Calculated properties

diamond cubic silicon [Fd-3m], complex of substitutional N and O at an interstitial site (N_Si–O_i), charge -1, C1 symmetry; r²SCAN; mean distance from O to 2 Si neighbours (for the defect's O, 64-site cell, one k-point): 1.629 Å; mean distance from N to 3 Si neighbours (for the defect's N, 64-site cell, one k-point): 1.810 Å; net spin moment: 0 μB
β-silicon nitride, complex of a Ge-on-Si substitution and an O-on-N substitution (Ge_Si–O_N), charge -1, Cs symmetry; r²SCAN; mean distance from O to 2 Si neighbours (for the defect's O): 1.636 Å; net spin moment: 0 μB
4H-silicon carbide [P6_3mc], complex of an O-on-C substitution and O at an interstitial site (O_C–O_i), 4H polytype, charge 0, C1 but nearly Cs symmetry; HSE06 at r2SCAN's lattice; mean distance from O to 2 Si neighbours (for the other of the defect's two O): 1.616 Å; mean distance from O to 2 Si neighbours (for one of the defect's two O): 1.616 Å